Simulation summary

formula, symmetry, case, functional, remark, result
Ga3AgAs2Te2, P-4m2, -, MS2, -, average volume per atom 26.3 Å^3/atom
RbB2NbO6, R-3, -, MACE-MPA-0 (machine-learned potential), doubtful, lowest optical phonon frequency at Γ (imaginary shown as negative) 20.61 cm⁻¹
manganese tin telluride (Mn2SnTe4), Cmmm, -, PET-OMat-S (machine-learned potential), not the ground state, average volume per atom 27.7 Å^3/atom
RaB2H6, R3m, -, GGA-PBEsol, -, "elastic stiffness coefficient c13 13.92 GPa; elastic stiffness coefficient c33 19.53 GPa; elastic stiffness coefficient c44 10.33 GPa; Hill-averaged Poisson ratio 0.346; speed of sound (longitudinal, polycrystalline) 2.821 km/s; polycrystalline shear wave velocity 1.369 km/s"
layered MoLiO2, R-3m, P = 6 GPa, PET-OMat-S (machine-learned potential), without LO-TO splitting, highest-frequency Γ mode without LO–TO splitting 592 cm⁻¹
CoPdNi2N, P4/mmm, -, GGA-PBEsol, not the ground state, mass density 9.402 g/cm^3; average nearest-neighbor distance 2.019 Å; a 3.770 Å; c-axis lattice parameter 3.687 Å; mean distance between the palladium site and the 12 closest atoms 2.646 Å
Pt4AgTi5, Pmmm, -, revTPSS, -, "near-Fermi-level density of states (DOS, window half-width ≈ 0.4 eV) 1.032 states/eV per atom"
intermetallic NiAu2Sn2, P-6m2, -, HSE12, without LO-TO splitting, highest-frequency Γ mode without LO–TO splitting 188 cm⁻¹
magnesium aluminum indium sulfide (MgAlInS4), P222, -, LDA, -, average electron effective mass 0.23 m_e
NaMgSb, F-43m, -, CAM-B3LYP, -, computed bandgap energy 4.26 eV
intermetallic FeRh2In, R-3m, "(0001) biaxial strain, ε∥ = +2%, ε⊥ = 0", PBEsol+DMFT, not the ground state, maximum dynamically screened moment of a d shell in the paramagnetic state 3.075 μB; instantaneous d-shell moment (maximum over sites) 3.182 μB
magnesium cadmium zinc sulfide (Mg2CdZnS4), P-4m2, -, r²SCAN, -, average volume per atom 22.5 Å^3/atom
tungsten molybdenum silicide (W2MoSi), Ama2, -, optB88-vdW, doubtful, "near-Fermi-level density of states (DOS, window half-width ≈ 0.2 eV) 0.469 states/eV per atom"
YZnAsO, R-3m, -, HSE, -, formation enthalpy -1.97 eV/atom
hafnium niobium aluminum carbide (Hf2NbAlC4), Pmmm, -, HSE, -, average volume per atom 11.5 Å^3/atom
potassium sodium vanadium oxide (KNa2VO4), I-42m, P = 7.5 GPa, HSE, -, computed direct band gap 5.742 eV